Computed values

GGA-PBEsol predicts that FeCoPd6 [P4/mmm] (at 2.5 GPa) has a density of states within about 0.2 eV of the Fermi energy of 1.299 states/eV per atom, a spin polarization ratio near the Fermi energy of -61.31 % and a largest on-site spin moment of 3.257 Bohr magnetons.